Calculations on MgZn5S5Se (space group No. 8) with MVS yield a hole mass (harmonic mean over directions) of 0.509 m_e. With GGA-PBEsol, we obtain for HfZrMoRh (space group P4mm) a lowest optical phonon at the zone centre (negative if imaginary) of 95.25 cm⁻¹. Calculations on SnHfSi2O8 (space group No. 65) with r²SCAN+rVV10 yield an electron effective mass of 0.42 electron masses. Calculations on HfMnFeP2 (space group No. 22) with AM05 yield a density of states within about 0.4 eV of the Fermi level of 0.608 states/eV per atom.